DFT results

DFT-r2SCAN predicts that Cs₂PtF₆ (P3̄m1) has a cell volume per atom of 18.6 A^3/atom. DFT-HSE06 predicts that MnAuZn₂ (I4̄m2) has an electronic DOS in a window of about ±0.2 eV centered on the Fermi energy of 0.273 states/eV per atom, a spin polarization P close to the Fermi level of -19.13 % and a maximum site-projected spin moment of 4.353 Bohr magnetons. DFT-HSE06 predicts that UCu₂Si₂(100) (I4/mmm) (3.9 Å thick) (remark: doubtful: it includes the strain energy of another functional's geometry) has a γ_surf of 1.74 J/m^2. TM gives the (010) surface of BaPdCl4 (Pbcn) (18.6 Å film) an ionization potential (IP) of 5.64 eV.